Computed values

Sn₂Ir₅ [P4/mmm, #123] | PBEsol (remark: without LO-TO splitting) | ω_max(Γ): 214 cm^-1